compound, space group, case, theory, remark, result
hexagonal Co5Ge, P-62m, -, r2SCAN meta-GGA, -, maximum on-site magnetic moment 1.86 Bohr magnetons; saturation magnetic polarisation Js 1.49 T; magnitude of the spin polarization at the Fermi level 70 %; energy advantage of parallel spin alignment over the best alternative arrangement 90 meV per magnetic atom
alpha-BiNbO4, -, -, G0W0 from r2SCAN (with r2SCAN's spin-orbit coupling added), -, minimum vertical band gap from one-shot GW with spin-orbit coupling 4.38 eV; calculated minimum direct gap minus fundamental gap from G0W0 with spin-orbit coupling 0.06 eV
CuHg2AlSe4, I-4, (102) surface, r2SCAN+rVV10, may be polar, γ_surf 0.57 J/m^2
BiZn7O3F13, P-1, -, DD-r2SCANH with spin-orbit coupling, -, calculated Eg 3.87 eV
Sc2O2S, P63/mmc, -, r2SCAN meta-GGA, -, incompressibility 151 GPa
hexagonal ThCo4B, P6/mmm, "double counting: fixed, kelvin: 600", "r2SCAN+DMFT at 600 K with a fixed double counting, paramagnetic", -, DMFT-calculated electronic gap of the paramagnet 0.0 eV; maximum persistent local magnetic moment along one axis in the paramagnetic state (DMFT) 0.69 Bohr magnetons; maximum DMFT instantaneous local moment √⟨m_z²⟩ 1.53 Bohr magnetons
triclinic FeGeSi30, P1, "(112) facet, non-spin-polarized", r2SCAN meta-GGA, perhaps lowered by a distortion, γ_surf 1.48 J/m^2
monoclinic Ba10As2Se7, P2_1/c, -, r2SCAN meta-GGA, -, E_form -2.10 eV atom⁻¹
cubic TcIr3, Pm-3m, (111) facet, RPBE, -, RPBE-calculated hydrogen adsorption energy ΔE_H* -0.31 eV; *OH adsorption energy ΔE from RPBE 0.10 eV; difference in adsorption energy (H minus OH) calculated with the RPBE functional -0.41 eV
monoclinic RbSr2Th2Ti4VO16, P2_1/c, -, r2SCAN meta-GGA, -, magnetic moment 0.00 μB/atom
tetragonal Re3TcGa2Al2Si4, P4mm, (103) facet, r2SCAN meta-GGA, may be polar, γ_surf 2.48 J/m^2
hexagonal NiAg2Sn3, P6_3/mmc, "(10-13) facet, non-spin-polarized", r2SCAN+rVV10, -, γ_surf 0.92 J/m^2